Q: What does DFT-r2SCAN give for the (01-18) surface of Sr2Mg7 in R-3m, no. 166?
A: The work function is 3.14 eV.

Q: What does DFT-r2SCAN give for the (010) surface of Ta2Be3 in Cmcm, no. 63?
A: The work function is 5.04 eV.

Task: estimate the DFT-r2SCAN result for the (102) surface of Hf2Cu2In in P42/mnm, no. 136.
Answer: work function 4.01 eV

Q: What does r2SCAN+rVV10 give for the (11-20) surface of Hf5NiPb3 in P63/mcm, no. 193 (non-spin-polarized)?
A: The work function is 4.17 eV.

Q: What does DFT-r2SCAN give for the (010) surface of Zr3SnC in Cmcm, no. 63?
A: The work function is 4.71 eV.

Q: What does DFT-r2SCAN give for the (310) surface of spinel LiTi2O4 in Fd-3m?
A: The work function is 3.34 eV.

Task: estimate the DFT-PBEsol result for the (110) surface of NbMo2O6 in P42/mnm, no. 136.
Answer: work function 5.00 eV

Q: What does RPBE give for the (111) surface of PrPd3S4 in Pm-3n?
A: The work function is 4.40 eV.

Q: What does r2SCAN+rVV10 give for the (110) surface of CaLa2SnN in P4/mmm, no. 123?
A: The work function is 2.43 eV.

Q: What does DFT-r2SCAN give for the (10-10) surface of Hf2Mn3Ge in P63/mmc?
A: The work function is 4.36 eV.

Task: estimate the DFT-r2SCAN result for the (211) surface of TcPdAl2 in P4/mmm, no. 123.
Answer: work function 4.55 eV

Q: What does DFT-r2SCAN give for the (112) surface of Fe4Co5 in I4/mmm, no. 139?
A: The work function is 4.55 eV.

Task: estimate the DFT-r2SCAN result for the (21-30) surface of DyHg3 in P63/mmc, no. 194.
Answer: work function 4.03 eV

Q: What does rev-vdW-DF2 give for the (101) surface of TiTe3 (titanium tritelluride) in P21/m, no. 11?
A: The work function is 4.86 eV.

Q: What does DFT-r2SCAN give for the (001) surface of Y5SbTe4 in I4/mmm, no. 139?
A: The work function is 2.90 eV.

Q: What does DFT-r2SCAN give for the (0001) surface of Mn5Si3-type Y5Si3?
A: The work function is 2.35 eV.
In the lab, Y5Si3 (P63/mcm) shows a work function of 3.5 eV.

Q: What does DFT-r2SCAN give for the (11-2) surface of Mn2Pd3Sn in C2/m, no. 12?
A: The work function is 4.11 eV.

Task: estimate the DFT-r2SCAN result for the (210) surface of HfIrGe in Pnma, no. 62.
Answer: work function 4.45 eV

Q: What does DFT-r2SCAN give for the (02-21) surface of V2Ru3Be in P-3m1, no. 164?
A: The work function is 3.79 eV.

Task: estimate the r2SCAN+rVV10 result for the (100) surface of Ta4Ru in I4/m.
Answer: work function 3.95 eV

Task: estimate the DFT-r2SCAN result for the (121) surface of ZrCoNi in Imma.
Answer: work function 3.99 eV

Task: estimate the DFT-r2SCAN result for the (011) surface of Zr3BN in Cmcm, no. 63.
Answer: work function 3.57 eV

Task: estimate the r2SCAN+rVV10 result for the (10-1) surface of In3Te2Se2 in C2/m, no. 12.
Answer: work function 4.69 eV

Task: estimate the DFT-r2SCAN result for the (103) surface of HfCuSiAs in P4/nmm, no. 129.
Answer: work function 4.33 eV